Simulation summary

According to r²SCAN + Boltzmann transport, Al-terminated θ-CuAl2(110) with 8.0 F atoms per nm², deposited at random and annealed (mean of 2 samples, cut with its top layer 1.35 Å above the next (Al) layer, termination variant 1, 163 Å² surface cell) (remark: this method missed its lab check on pure metals) has a surface diffuseness 1 − p (0 = fully specular) of 0.710, an excess resistivity × film thickness per surface, thick-film limit, mean over current directions of 9.29 μΩ cm nm, a resistivity increase due to surface scattering times film thickness, per surface, for thick films carrying current along [001] of 8.44 μΩ cm nm and a resistivity increase due to surface scattering times film thickness, per surface, for thick films carrying current along [1-10] of 10.15 μΩ cm nm.
At the PBEsol + Boltzmann transport level, hcp Ru(0001) with a flat, clean surface (cell cross-section parallel to the surface: 101 Å²) (remark: the same calculation in r2SCAN missed its lab check) shows a surface diffuseness 1 − p (0 = fully specular) of 0.034, a slope of film resistivity versus inverse thickness per surface, thick-film limit of 0.25 μΩ cm nm, a degree of diffuse electron scattering 1 - p without relaxation (0 when purely specular) of 0.034 and a (ρ_film − ρ0)·t/2 for a thick film with two identical, totally diffuse surfaces of 7.19 μΩ cm nm.
According to PBEsol + Boltzmann transport, face-centered cubic Al(111) coated with a thin melt-quenched SiOCH film (52×10¹⁴ atoms/cm² in the layer, 2-sample average, 111 Å² lateral cell) (remark: the same calculation in r2SCAN missed its lab check; a learned potential made the layer) has a surface diffuseness 1 − p (0 = fully specular) of 0.867 and a slope of film resistivity versus inverse thickness per surface, thick-film limit of 7.74 μΩ cm nm.
At the r²SCAN + Boltzmann transport level, fcc Cu(111) roughened by a compact island of about half a monolayer of its own atoms (cell cross-section parallel to the surface: 89 Å²) (remark: this method missed its lab check) shows a surface diffuseness 1 − p (0 = fully specular) of 0.557 and a slope of film resistivity versus inverse thickness per surface, thick-film limit of 6.50 μΩ cm nm.
According to LAK + Boltzmann transport, D019 Al3Y(0001) with one adsorbed C atom per cell (cell cross-section parallel to the surface: 137 Å²) (remark: the same calculation in r2SCAN missed its lab check on pure metals; includes a change of the whole surface's reconstruction) has a surface diffuseness 1 − p (0 = fully specular) of 0.702, a slope of film resistivity versus inverse thickness per surface, thick-film limit of 40.26 μΩ cm nm, a diffuse scattering cross section per defect of 52.9 Å² and a defect contribution to resistivity times film thickness, relative to the clean surface and normalized to 1 defect/nm² of 30.36 μΩ cm nm.
According to LAK + Boltzmann transport, I4/mmm Pt2Si(112) under a thin melt-quenched Al2O3 layer (51×10¹⁴ atoms/cm² in the layer, 2-sample average, 137 Å² lateral cell) (remark: the same calculation in r2SCAN missed its lab check on pure metals; a learned potential made the layer) has a surface diffuseness 1 − p (0 = fully specular) of 0.865, an excess resistivity × film thickness per surface, thick-film limit, mean over current directions of 25.92 μΩ cm nm, a resistivity increase due to surface scattering times film thickness, per surface, for thick films carrying current along [11-1] of 24.31 μΩ cm nm and a resistivity increase due to surface scattering times film thickness, per surface, for thick films carrying current along [1-10] of 27.47 μΩ cm nm.
According to PBEsol with spin–orbit coupling + Boltzmann transport, I4/mmm Pt2Si(112) with one adsorbed H atom per cell (cell cross-section parallel to the surface: 137 Å²) (remark: the same calculation in r2SCAN missed its lab check on pure metals) has a surface diffuseness 1 − p (0 = fully specular) of 0.872, an excess resistivity × film thickness per surface, thick-film limit, mean over current directions of 27.15 μΩ cm nm, a resistivity increase due to surface scattering times film thickness, per surface, for thick films carrying current along [11-1] of 23.84 μΩ cm nm, a resistivity increase due to surface scattering times film thickness, per surface, for thick films carrying current along [1-10] of 30.49 μΩ cm nm, a diffuse scattering cross section per defect of 8.0 Å² and a defect contribution to resistivity times film thickness, relative to the clean surface and normalized to 1 defect/nm² of 2.50 μΩ cm nm.
At the PBEsol + Boltzmann transport level, MnP-type NiSi(010) with surface roughness modeled by 0.75 monolayer of host atoms added at random lattice positions (sample-averaged (N = 2), 114 Å² surface area per cell) (remark: the same calculation in r2SCAN missed its lab check on pure metals) shows a surface diffuseness 1 − p (0 = fully specular) of 0.883, an excess resistivity × film thickness per surface, thick-film limit, mean over current directions of 19.20 μΩ cm nm, a resistivity increase due to surface scattering times film thickness, per surface, for thick films carrying current along [100] of 14.81 μΩ cm nm and a resistivity increase due to surface scattering times film thickness, per surface, for thick films carrying current along [001] of 23.60 μΩ cm nm.
At the r²SCAN + Boltzmann transport level, RhAl(110) (CsCl structure type) covered by a thin melt-quenched SiC overlayer (44×10¹⁴ atoms/cm² in the layer, 2-sample average, 100 Å² lateral cell) (remark: this method missed its lab check on pure metals; a learned potential made the layer; a wider cell would probably scatter more) shows a surface diffuseness 1 − p (0 = fully specular) of 0.609, an excess resistivity × film thickness per surface, thick-film limit, mean over current directions of 17.24 μΩ cm nm, a resistivity increase due to surface scattering times film thickness, per surface, for thick films carrying current along [001] of 22.44 μΩ cm nm and a resistivity increase due to surface scattering times film thickness, per surface, for thick films carrying current along [1-10] of 12.04 μΩ cm nm.
At the PBEsol + Boltzmann transport level, single F atom adsorbed on the bcc W(110) surface in each periodic cell (cell cross-section parallel to the surface: 114 Å²) (remark: the same calculation in r2SCAN missed its lab check) shows a surface diffuseness 1 − p (0 = fully specular) of 0.254, an excess resistivity × film thickness per surface, thick-film limit, mean over current directions of 3.41 μΩ cm nm, a resistivity increase due to surface scattering times film thickness, per surface, for thick films carrying current along [001] of 4.04 μΩ cm nm, a resistivity increase due to surface scattering times film thickness, per surface, for thick films carrying current along [1-10] of 2.78 μΩ cm nm, a diffuse scattering cross section per defect of 22.1 Å² and a defect contribution to resistivity times film thickness, relative to the clean surface and normalized to 1 defect/nm² of 2.97 μΩ cm nm.
At the PBEsol + Boltzmann transport level, L12 Al3Li(111) under a thin melt-quenched SiO2 layer (38×10¹⁴ atoms/cm² in the layer, 2-sample average, 111 Å² lateral cell) (remark: the same calculation in r2SCAN missed its lab check on pure metals; a learned potential made the layer) shows a surface diffuseness 1 − p (0 = fully specular) of 0.931 and a slope of film resistivity versus inverse thickness per surface, thick-film limit of 13.17 μΩ cm nm.
According to LAK + Boltzmann transport, Al-terminated θ-CuAl2(110) under a thin melt-quenched Ru layer (layer of 30 atoms per nm², mean of 2 samples, cut with its top layer 1.35 Å above the next (Al) layer, termination variant 1, 163 Å² surface cell) (remark: the same calculation in r2SCAN missed its lab check on pure metals; a learned potential made the layer; so thin a layer can crystallize, which makes the result depend on the cell) has a surface diffuseness 1 − p (0 = fully specular) of 0.891, an excess resistivity × film thickness per surface, thick-film limit, mean over current directions of 11.98 μΩ cm nm, a resistivity increase due to surface scattering times film thickness, per surface, for thick films carrying current along [001] of 11.34 μΩ cm nm and a resistivity increase due to surface scattering times film thickness, per surface, for thick films carrying current along [1-10] of 12.61 μΩ cm nm.
According to LAK + Boltzmann transport, bcc W(100) capped with a thin melt-quenched TiN layer (44×10¹⁴ atoms/cm² in the layer, 2-sample average, 161 Å² lateral cell) (remark: the same calculation in r2SCAN missed its lab check; a learned potential made the layer; the bare face reconstructs in this cell; so thin a layer can crystallize, which makes the result depend on the cell; a lower electronic state was found but not used) has a surface diffuseness 1 − p (0 = fully specular) of 0.774 and a slope of film resistivity versus inverse thickness per surface, thick-film limit of 17.74 μΩ cm nm.
According to r²SCAN + Boltzmann transport, CsCl-type RuAl(110) roughened by 0.75 monolayer of its own atoms on random lattice sites (mean of 2 samples, 101 Å² surface cell) (remark: this method missed its lab check on pure metals) has a surface diffuseness 1 − p (0 = fully specular) of 0.804, an excess resistivity × film thickness per surface, thick-film limit, mean over current directions of 8.77 μΩ cm nm, a resistivity increase due to surface scattering times film thickness, per surface, for thick films carrying current along [001] of 5.02 μΩ cm nm and a resistivity increase due to surface scattering times film thickness, per surface, for thick films carrying current along [1-10] of 12.52 μΩ cm nm.
According to LAK + Boltzmann transport, fcc Ir(111) dosed at random with F to 7.8 atoms/nm² and then annealed (sample-averaged (N = 2), 102 Å² surface area per cell) (remark: the same calculation in r2SCAN missed its lab check) has a surface diffuseness 1 − p (0 = fully specular) of 0.818 and a slope of film resistivity versus inverse thickness per surface, thick-film limit of 4.84 μΩ cm nm.
At the PBEsol + Boltzmann transport level, Si-terminated C54 TiSi2(010) with a flat, clean surface (cut with its top layer 0.62 Å above the next (Si) layer, primitive surface cell, with a the shortest axis and c the longest) (remark: the same calculation in r2SCAN missed its lab check on pure metals) shows a surface diffuseness 1 − p (0 = fully specular) of 0.181, an excess resistivity × film thickness per surface, thick-film limit, mean over current directions of 3.52 μΩ cm nm, a resistivity increase due to surface scattering times film thickness, per surface, for thick films carrying current along [100] of 1.50 μΩ cm nm, a resistivity increase due to surface scattering times film thickness, per surface, for thick films carrying current along [001] of 5.53 μΩ cm nm, a degree of diffuse electron scattering 1 - p without relaxation (0 when purely specular) of 0.144 and a (ρ_film − ρ0)·t/2 for a thick film with two identical, totally diffuse surfaces of 19.38 μΩ cm nm.